Calculated properties

SiO2-covered Si(001) (model #3), Si dangling bond (backed by three Si, a centre of the Pb family) with P in place of the Si (charge 0; 0.8 Å into the Si from the interface; nearest its centre are P at 0.0 Å, Si at 2.2 Å and Si at 2.3 Å) in a stack by PBEsol on HSE06 geometries (remark: atoms' shifts narrowly missed their lab check; one small model of the interface) → defect-induced initial-state Si 2p core-level shift for one atom 2.2 Å from the defect center 0.25 eV, defect-induced Si 2p BE shift without final-state effects (mean of 2 atoms 2.3 Å from the defect center) 0.33 eV, defect-induced initial-state O 1s core-level shift for one atom 3.0 Å from the defect center 0.04 eV, defect-induced initial-state O 1s core-level shift for one atom 3.3 Å from the defect center 0.04 eV, defect-induced initial-state Si 2p core-level shift for one atom 3.6 Å from the defect center 0.00 eV, defect-induced initial-state O 1s core-level shift for one atom 3.6 Å from the defect center -0.04 eV